HNCO adsorbed on α-cristobalite SiO2(101) with 4.9 single silanols per nm², coverage 0.61 per nm², intact / r2SCAN+rVV10 (remark: at best metastable, as a reacted form is lower in r2SCAN+rVV10) / shortest H-bond distance r(H···O), adsorbate N-H donor 1.81 Å / largest change in N–H bond distance upon adsorption 0.018 Å / largest change in C–N bond distance upon adsorption -0.017 Å / largest change in C–O bond distance upon adsorption 0.015 Å
boron-doped wurtzite AlN (16.7% of cation sites), (0001) film at +2% biaxial strain, one quasi-random Al40B8N48 cell, uniform polarization reversal through the layered hexagonal structure / r2SCAN (remark: the same calculation in r2SCAN+rVV10 missed its lab check; real films switch at far lower fields) / intrinsic E_c from the steepest slope of the path (forward) 32.1 MV/cm / intrinsic E_c from the steepest slope of the path (backward) 31.9 MV/cm